First-principles data

Crystal  Theory  Remark  log10 of the forward rate constant in s⁻¹ at 200 °C  log10 of the forward rate constant in s⁻¹ at 300 °C  log10 of the forward rate constant in s⁻¹ at 400 °C  log10 of the reverse rate constant in s⁻¹ at 300 °C
surface reaction cyclo[CCCHCHCCHCHCH](a) → CCHCHCHCCHCHC(a) on the Rh(111) facet  harmonic transition-state theory on optB88-vdW//rev-vdW-DF2  the same calculation in rev-vdW-DF2 missed its lab check on barriers  2.5  4.4  5.7  -0.2